| Compound | Symmetry | System | Theory | Result |
|---|---|---|---|---|
| Nb5Ga | P2/m | -0.75% uniaxial strain along [100] | HSE | DOS within ~0.2 eV of EF 0.730 states/eV per atom |
| Ti2ZrN3 | No. 139 | at the lattice parameters of Ti2NbN3 | r²SCAN | DOS within ~0.2 eV of EF 0.351 states/eV per atom |
| C49 hafnium digermanide | - | - | r²SCAN+D3(BJ)-ATM | DOS within ~0.2 eV of EF 0.261 states/eV per atom |
| ScHfSb | No. 129 | - | GGA-PBEsol | DOS within ~0.2 eV of EF 0.837 states/eV per atom; isotropically averaged Drude plasma energy 3.510 eV; ħω_p,ab 4.049 eV; c-axis unscreened plasma energy 2.042 eV; ρ0λ averaged over transport directions 14.53 10⁻¹⁶ Ω m²; in-plane ρ0 × λ (⊥ c) 11.02 10⁻¹⁶ Ω m² |
| Hf3CO2 | No. 71 | - | SCAN | DOS within ~0.2 eV of EF 0.278 states/eV per atom |
| Si4GeC3 | P-43m | +1.6% biaxial strain in the (001) plane | PBEsol+D3(BJ)+SOC | DOS within ~0.2 eV of EF 0.133 states/eV per atom |
| PbGe2Si2 | No. 160 | at the lattice parameters of SnGe2Si2 | GGA-PBEsol | DOS within ~0.2 eV of EF 0.086 states/eV per atom |
| ScCdPd4 | F-43m | on the lattice of ScCdNi4 | optB88-vdW | DOS within ~0.2 eV of EF 0.297 states/eV per atom |
| W2Ru3Al | No. 123 | - | HSE12s+SOC | DOS within ~0.2 eV of EF 0.680 states/eV per atom |
| CsHgSb | No. 160 | - | HSE | DOS within ~0.2 eV of EF 0.049 states/eV per atom |
| MoPtCu | No. 187 | - | HSE | DOS within ~0.2 eV of EF 0.308 states/eV per atom; mean Fermi speed 5.862 10⁵ m/s; GH 106.1 GPa; modulus of elasticity (Hill average) 279.6 GPa; C11 432.5 GPa; C12 207.2 GPa |
| ZrNbAs | No. 139 | (001) plane strained biaxially by +1.6% | GGA-PBEsol | DOS within ~0.2 eV of EF 0.525 states/eV per atom; energy relative to the unstrained structure 8.503 meV per atom; avg. in-plane stress (+ = tension) 4.687 GPa |
| C15 NbCr2 | No. 227 | - | HSE | DOS within ~0.2 eV of EF 0.599 states/eV per atom |
| BaCaPtGa | No. 160 | - | TM | DOS within ~0.2 eV of EF 0.964 states/eV per atom |
| Au3Ag | No. 65 | - | HSE03 | DOS within ~0.2 eV of EF 0.267 states/eV per atom; mean Fermi speed 13.05 10⁵ m/s |
| Lu4O | No. 221 | - | WC | DOS within ~0.2 eV of EF 1.214 states/eV per atom |